Calculated properties

V6ZnAl [Amm2] | DFT (r2SCAN) | orbital-resolved DOS at E_F for V 3d (eV⁻¹ per V atom): 0.78 | orbital-resolved DOS at E_F for Zn 3d (eV⁻¹ per Zn atom): 0.029 | orbital-resolved DOS at E_F for Al 3p (eV⁻¹ per Al atom): 0.26
CoSn-type InNi | DFT (r2SCAN) | orbital-resolved DOS at E_F for Ni 3d (eV⁻¹ per Ni atom): 0.48 | orbital-resolved DOS at E_F for In 5s (eV⁻¹ per In atom): 0.030 | orbital-resolved DOS at E_F for In 5p (eV⁻¹ per In atom): 0.30
Ta4BS5 [#12] | DFT (r2SCAN) | orbital-resolved DOS at E_F for Ta 5d (eV⁻¹ per Ta atom): 0.36 | orbital-resolved DOS at E_F for B 2p (eV⁻¹ per B atom): 0.026 | orbital-resolved DOS at E_F for S 3p (eV⁻¹ per S atom): 0.075
Mo3Hf3As2P [#189] | DFT (r2SCAN) | orbital-resolved DOS at E_F for Hf 5d (eV⁻¹ per Hf atom): 0.23 | orbital-resolved DOS at E_F for Mo 4d (eV⁻¹ per Mo atom): 0.67 | orbital-resolved DOS at E_F for As 4s (eV⁻¹ per As atom): 0.007 | orbital-resolved DOS at E_F for As 4p (eV⁻¹ per As atom): 0.071 | orbital-resolved DOS at E_F for P 3p (eV⁻¹ per P atom): 0.047
Au5Ba6 [#71] | DFT (r2SCAN) | orbital-resolved DOS at E_F for Ba 5d (eV⁻¹ per Ba atom): 1.02 | orbital-resolved DOS at E_F for Au 5d (eV⁻¹ per Au atom): 0.051
Pd5NbMg4 [#123] | DFT (r2SCAN) | orbital-resolved DOS at E_F for Nb 4d (eV⁻¹ per Nb atom): 1.27 | orbital-resolved DOS at E_F for Pd 4d (eV⁻¹ per Pd atom): 0.13
Zn2Cu4NiMg [#123] | DFT (r2SCAN) | orbital-resolved DOS at E_F for Ni 3d (eV⁻¹ per Ni atom): 0.84 | orbital-resolved DOS at E_F for Cu 3d (eV⁻¹ per Cu atom): 0.095 | orbital-resolved DOS at E_F for Zn 3d (eV⁻¹ per Zn atom): 0.008
Al2AgLa8 [#71] | DFT (r2SCAN) | orbital-resolved DOS at E_F for La 5d (eV⁻¹ per La atom): 1.22 | orbital-resolved DOS at E_F for La 4f (eV⁻¹ per La atom): 0.13 | orbital-resolved DOS at E_F for Ag 4d (eV⁻¹ per Ag atom): 0.068 | orbital-resolved DOS at E_F for Al 3p (eV⁻¹ per Al atom): 0.37
FeLaGe [#129] | DFT (r2SCAN) | orbital-resolved DOS at E_F for La 5d (eV⁻¹ per La atom): 0.87 | orbital-resolved DOS at E_F for La 4f (eV⁻¹ per La atom): 0.077 | orbital-resolved DOS at E_F for Fe 3d (eV⁻¹ per Fe atom): 0.78 | orbital-resolved DOS at E_F for Ge 4s (eV⁻¹ per Ge atom): 0.006 | orbital-resolved DOS at E_F for Ge 4p (eV⁻¹ per Ge atom): 0.11
AlTi4Hf [#65] | DFT (r2SCAN) | orbital-resolved DOS at E_F for Hf 5d (eV⁻¹ per Hf atom): 1.07 | orbital-resolved DOS at E_F for Ti 3d (eV⁻¹ per Ti atom): 1.31 | orbital-resolved DOS at E_F for Al 3p (eV⁻¹ per Al atom): 0.20
OsAgCa2O6 [#146] | DFT (r2SCAN) | orbital-resolved DOS at E_F for Ag 4d (eV⁻¹ per Ag atom): 0.13 | orbital-resolved DOS at E_F for Ca 3d (eV⁻¹ per Ca atom): 0.072 | orbital-resolved DOS at E_F for Os 5d (eV⁻¹ per Os atom): 1.74 | orbital-resolved DOS at E_F for O 2p (eV⁻¹ per O atom): 0.29
BaPd5Si2 [Immm] | DFT (r2SCAN) | orbital-resolved DOS at E_F for Ba 5d (eV⁻¹ per Ba atom): 0.50 | orbital-resolved DOS at E_F for Pd 4d (eV⁻¹ per Pd atom): 0.23 | orbital-resolved DOS at E_F for Si 3p (eV⁻¹ per Si atom): 0.56
Zn2Pd5MgCa2 [#127] | DFT (r2SCAN) | orbital-resolved DOS at E_F for Ca 3d (eV⁻¹ per Ca atom): 0.39 | orbital-resolved DOS at E_F for Pd 4d (eV⁻¹ per Pd atom): 0.17 | orbital-resolved DOS at E_F for Zn 3d (eV⁻¹ per Zn atom): 0.007
MnNiAs [Pnma] | DFT (r2SCAN) | orbital-resolved DOS at E_F for Mn 3d (eV⁻¹ per Mn atom): 0.13 | orbital-resolved DOS at E_F for Ni 3d (eV⁻¹ per Ni atom): 0.28 | orbital-resolved DOS at E_F for As 4s (eV⁻¹ per As atom): 0.030 | orbital-resolved DOS at E_F for As 4p (eV⁻¹ per As atom): 0.21
IrCaSiN [#129] | DFT (r2SCAN) | orbital-resolved DOS at E_F for Ca 3d (eV⁻¹ per Ca atom): 0.064 | orbital-resolved DOS at E_F for Ir 5d (eV⁻¹ per Ir atom): 0.23 | orbital-resolved DOS at E_F for Si 3p (eV⁻¹ per Si atom): 0.062 | orbital-resolved DOS at E_F for N 2p (eV⁻¹ per N atom): 0.061
NiFe5Hf6 [#71] | DFT (r2SCAN) | orbital-resolved DOS at E_F for Hf 5d (eV⁻¹ per Hf atom): 0.34 | orbital-resolved DOS at E_F for Fe 3d (eV⁻¹ per Fe atom): 0.31 | orbital-resolved DOS at E_F for Ni 3d (eV⁻¹ per Ni atom): 0.38
Nb5S2 [#139] | r2SCAN+rVV10 | orbital-resolved DOS at E_F for Nb 4d (eV⁻¹ per Nb atom): 0.78 | orbital-resolved DOS at E_F for S 3p (eV⁻¹ per S atom): 0.16
IrMn5 [#12] | DFT (r2SCAN) | orbital-resolved DOS at E_F for Mn 3d (eV⁻¹ per Mn atom): 0.49 | orbital-resolved DOS at E_F for Ir 5d (eV⁻¹ per Ir atom): 0.22
Ba3Rh6PtB2 [R-3m] | DFT (r2SCAN) | orbital-resolved DOS at E_F for Ba 5d (eV⁻¹ per Ba atom): 0.22 | orbital-resolved DOS at E_F for Rh 4d (eV⁻¹ per Rh atom): 0.58 | orbital-resolved DOS at E_F for Pt 5d (eV⁻¹ per Pt atom): 0.31 | orbital-resolved DOS at E_F for B 2p (eV⁻¹ per B atom): 0.19
CaNiGa3 [I4mm] | DFT (r2SCAN) | orbital-resolved DOS at E_F for Ca 3d (eV⁻¹ per Ca atom): 0.36 | orbital-resolved DOS at E_F for Ni 3d (eV⁻¹ per Ni atom): 0.54 | orbital-resolved DOS at E_F for Ga 4s (eV⁻¹ per Ga atom): 0.049 | orbital-resolved DOS at E_F for Ga 4p (eV⁻¹ per Ga atom): 0.35
AlCaBa2Ge2 [#72] | DFT (r2SCAN) | orbital-resolved DOS at E_F for Ba 5d (eV⁻¹ per Ba atom): 0.82 | orbital-resolved DOS at E_F for Ca 3d (eV⁻¹ per Ca atom): 0.30 | orbital-resolved DOS at E_F for Al 3p (eV⁻¹ per Al atom): 0.15 | orbital-resolved DOS at E_F for Ge 4s (eV⁻¹ per Ge atom): 0.016 | orbital-resolved DOS at E_F for Ge 4p (eV⁻¹ per Ge atom): 0.10
Rh3RuSc4 [#139] | DFT (r2SCAN) | orbital-resolved DOS at E_F for Sc 3d (eV⁻¹ per Sc atom): 0.25 | orbital-resolved DOS at E_F for Ru 4d (eV⁻¹ per Ru atom): 0.17 | orbital-resolved DOS at E_F for Rh 4d (eV⁻¹ per Rh atom): 0.13
Al5La4Br2 [#65] | DFT (r2SCAN) | orbital-resolved DOS at E_F for La 5d (eV⁻¹ per La atom): 0.76 | orbital-resolved DOS at E_F for La 4f (eV⁻¹ per La atom): 0.058 | orbital-resolved DOS at E_F for Al 3p (eV⁻¹ per Al atom): 0.20 | orbital-resolved DOS at E_F for Br 4p (eV⁻¹ per Br atom): 0.035
Hf2Co3Al [P63/mmc] | DFT (r2SCAN) | orbital-resolved DOS at E_F for Hf 5d (eV⁻¹ per Hf atom): 0.61 | orbital-resolved DOS at E_F for Co 3d (eV⁻¹ per Co atom): 0.88 | orbital-resolved DOS at E_F for Al 3p (eV⁻¹ per Al atom): 0.47
La3Al3Si2 [Cmcm] | DFT (r2SCAN) | orbital-resolved DOS at E_F for La 5d (eV⁻¹ per La atom): 0.96 | orbital-resolved DOS at E_F for La 4f (eV⁻¹ per La atom): 0.091 | orbital-resolved DOS at E_F for Al 3p (eV⁻¹ per Al atom): 0.30 | orbital-resolved DOS at E_F for Si 3p (eV⁻¹ per Si atom): 0.18
Ni3RhGe2 [Pmc21] | DFT (r2SCAN) | orbital-resolved DOS at E_F for Ni 3d (eV⁻¹ per Ni atom): 0.33 | orbital-resolved DOS at E_F for Rh 4d (eV⁻¹ per Rh atom): 0.43 | orbital-resolved DOS at E_F for Ge 4s (eV⁻¹ per Ge atom): 0.027 | orbital-resolved DOS at E_F for Ge 4p (eV⁻¹ per Ge atom): 0.15
PdSrBa [#12] | r2SCAN+rVV10 | orbital-resolved DOS at E_F for Ba 5d (eV⁻¹ per Ba atom): 0.42 | orbital-resolved DOS at E_F for Sr 4d (eV⁻¹ per Sr atom): 0.30 | orbital-resolved DOS at E_F for Pd 4d (eV⁻¹ per Pd atom): 0.027
GaZn3Rh2Ca2 [#8] | DFT (r2SCAN) | orbital-resolved DOS at E_F for Ca 3d (eV⁻¹ per Ca atom): 0.26 | orbital-resolved DOS at E_F for Rh 4d (eV⁻¹ per Rh atom): 0.34 | orbital-resolved DOS at E_F for Zn 3d (eV⁻¹ per Zn atom): 0.008 | orbital-resolved DOS at E_F for Ga 4s (eV⁻¹ per Ga atom): 0.063 | orbital-resolved DOS at E_F for Ga 4p (eV⁻¹ per Ga atom): 0.43
Cd2SrGe2 [#139] | DFT (r2SCAN) | orbital-resolved DOS at E_F for Sr 4d (eV⁻¹ per Sr atom): 0.55 | orbital-resolved DOS at E_F for Cd 4d (eV⁻¹ per Cd atom): 0.013 | orbital-resolved DOS at E_F for Ge 4s (eV⁻¹ per Ge atom): 0.11 | orbital-resolved DOS at E_F for Ge 4p (eV⁻¹ per Ge atom): 0.39
Zn3Y7 [#38] | DFT (r2SCAN) | orbital-resolved DOS at E_F for Y 4d (eV⁻¹ per Y atom): 1.20 | orbital-resolved DOS at E_F for Zn 3d (eV⁻¹ per Zn atom): 0.019
Au6Sc2Y [#12] | DFT (r2SCAN) | orbital-resolved DOS at E_F for Y 4d (eV⁻¹ per Y atom): 0.50 | orbital-resolved DOS at E_F for Sc 3d (eV⁻¹ per Sc atom): 0.78 | orbital-resolved DOS at E_F for Au 5d (eV⁻¹ per Au atom): 0.053
Ca4Th3UN8 [R-3m] | DFT (r2SCAN) | orbital-resolved DOS at E_F for Ca 3d (eV⁻¹ per Ca atom): 0.29 | orbital-resolved DOS at E_F for Th 6d (eV⁻¹ per Th atom): 0.39 | orbital-resolved DOS at E_F for Th 5f (eV⁻¹ per Th atom): 0.071 | orbital-resolved DOS at E_F for U 6d (eV⁻¹ per U atom): 0.17 | orbital-resolved DOS at E_F for U 5f (eV⁻¹ per U atom): 1.79 | orbital-resolved DOS at E_F for N 2p (eV⁻¹ per N atom): 0.033